## AlN(0001) with 75% F coverage relative to the top-layer Al sites, C atom (bonded to 3 H and N; C-N 1.52 Å) of intact adsorbed SiMe3(NMe2), coverage 1.00 per nm²
PBEsol ΔSCF on r2SCAN+rVV10 geometries results
remark: not checked against measurements; the slab has an unscreened polarization field; a bond of the surface opens
C 1s CLS (reference: C bonded to 3 H and 1 N in gaseous TMSDMA): -0.25 eV